DFT results

Compound	Space group	Case	Functional	Remark	ΔE_sub [eV]
monoclinic MoWS₂Te₂	P2₁/m	Sc-on-Mo substitution, sublattice concentration 1/4	optB88-vdW	doubtful: it includes the strain energy of another functional's geometry	-1.7
tetragonal SnMg₂SiP₄	I4̄	Ga-on-Sn substitution, sublattice concentration 1/8	MACE-MPA-0 (machine-learned potential)	-	-0.4
tetragonal lanthanum indium germanide (La₃In₄Ge)	I4/mcm	Si-on-Ge substitution, sublattice concentration 1/4	PET-OMat-S (machine-learned potential)	-	0.5
monoclinic Y₃Cu₇Zn₂ intermetallic	C2/m	Ta-on-Y substitution (16-fold site), sublattice concentration 1/9	PET-OMat-S (machine-learned potential)	-	1.7
SnSb2Te4	R-3m	Li substituting for Sn, 1 in 4	rMS-RPBEl	doubtful: it includes the strain energy of another functional's geometry	-0.9
trigonal rubidium hafnium fluoride (Rb₂HfF₆)	P3̄m1	Na-on-Rb substitution, sublattice concentration 1/6	MACE-MPA-0 (machine-learned potential)	-	0.7
L10 CuAu	-	Zn-on-Cu substitution, sublattice concentration 1/16	r2SCAN+rVV10	-	-0.4
orthorhombic Cu₂LaSb₂Se₂O₄	Fmmm	Ni-on-Cu substitution, sublattice concentration 1/6	r2SCAN+rVV10	-	0.1
tetragonal CrIr₈ intermetallic	I4/mmm	Au-on-Ir substitution (next to 1 Cr and 11 Ir), sublattice concentration 1/24	vdW-DF2	doubtful: it includes the strain energy of another functional's geometry	1.1
tetragonal cesium calcium fluoride (Cs₂CaF₄)	I4/mmm	Ba-on-Cs substitution, sublattice concentration 1/10	PBEsol	-	0.7
2H beta-GaSe	-	Nb-on-Se substitution, sublattice concentration 1/16	r2SCAN+D3(BJ)-ATM	-	4.9
hexagonal lithium barium arsenide (LiBaAs)	P6̄m2	Y-on-Ba substitution, sublattice concentration 1/8	PBEsol	-	0.7
Ti3Pt	Pm-3n	Ca substituting for Ti, 1 in 24	r2SCAN+SOC	doubtful: it includes the strain energy of another functional's geometry	2.8
cubic Na₃TeF	Pm3̄m	I-on-Te substitution, sublattice concentration 1/8	PBEsol+D3	doubtful: it includes the strain energy of another functional's geometry	0.7
orthorhombic La₅Si₃O	Fmmm	Ga-on-Si substitution (9-fold site), sublattice concentration 1/12	SevenNet-0 (machine-learned potential)	-	0.4
Pd3In7	Im-3m	Na substituting for In (7-fold site), 1 in 28	SevenNet-0 (machine-learned potential)	-	0.1
C15 Cr₂Ti	-	Mo-on-Cr substitution, sublattice concentration 1/16	vdW-DF-cx	doubtful: it includes the strain energy of another functional's geometry	0.4
monoclinic calcium zinc oxide (Ca₅ZnO₆)	C2/m	Bi-on-Ca substitution (site 3 of 3), sublattice concentration 1/20	MS1	doubtful: it includes the strain energy of another functional's geometry	6.4
L12 Ru₃Nb	-	Ta-on-Nb substitution, sublattice concentration 1/8	LDA	doubtful: it includes the strain energy of another functional's geometry	-0.2
trigonal Ni₄Ag₃In₃ intermetallic	P3̄m1	Ga-on-In substitution (11-fold site), sublattice concentration 1/9	PET-OMAD-S (machine-learned potential)	-	-0.1
D019 Ir₃W	P6₃/mmc	In-on-W substitution, sublattice concentration 1/6	r2SCAN+rVV10	-	0.9
tetragonal HfZrAg intermetallic	I4mm	Na-on-Zr substitution, sublattice concentration 1/9	r2SCAN+rVV10+SOC	doubtful: it includes the strain energy of another functional's geometry	2.2
WMo3Se6Te2	Cm	Bi substituting for Se (site 1 of 3), 1 in 12	PBEsol	doubtful: it includes the strain energy of another functional's geometry	2.2
Sc2In3GaN6	Cm	P substituting for N (site 6 of 6), 1 in 24	r²SCAN	-	3.0
orthorhombic barium calcium fluoride (Ba₂CaF₆)	Immm	Sr-on-Ba substitution, sublattice concentration 1/8	MACE-MPA-0 (machine-learned potential)	-	-0.2
chalcopyrite CuGaSe2	I-42d	Al substituting for Ga, 1 in 8	PET-OMAD-S (machine-learned potential)	-	-0.6
tetragonal MnSn₂ intermetallic	I4/mcm	Ta-on-Mn substitution, sublattice concentration 1/8	r2SCAN+rVV10	doubtful	0.2
tetragonal ordered Ge₀.₃₇₅Si₀.₆₂₅	P4̄m2	P-on-Si substitution (next to 2 Ge and 2 Si), sublattice concentration 1/20	HSE06	-	0.6
monoclinic Ca₂GaAl₂ intermetallic	C2/m	Sn-on-Ga substitution, sublattice concentration 1/6	PBEsol	-	-0.1
tetragonal La₄Ag₃Sn intermetallic	I4/mmm	Al-on-Sn substitution, sublattice concentration 1/4	r²SCAN	-	1.1
orthorhombic WNb₅C₂N₄	Imm2	Ti-on-Nb substitution (site 1 of 3), sublattice concentration 1/10	PET-MAD-S 1.6 (machine-learned potential)	-	-0.9
monoclinic Mo₂WGe₃Si₃	Cm	Mn-on-Mo substitution (next to 6 Ge and 4 Si), sublattice concentration 1/6	MS-PBEl	doubtful: it includes the strain energy of another functional's geometry	1.1